DFT results

rev-vdW-DF2 gives the reaction Si3H8* → SiH3SiH2* + SiH3* on Mo/Si-terminated tetragonal MoSi2(110) (remark: this method missed its lab check; an adsorbate has partly split; it probably has a faster way to split) a forward barrier Ea,fwd, referenced to the adsorbed reactant of 0.09 eV. optB88-vdW//rev-vdW-DF2 gives the reaction CH3OH* → CH2OH* + H* on Mo(110) (remark: the same calculation in rev-vdW-DF2 missed its lab check) a forward barrier Ea,fwd, referenced to the adsorbed reactant of 0.78 eV and an apparent activation barrier, referenced to the gas-phase reactant of -0.09 eV.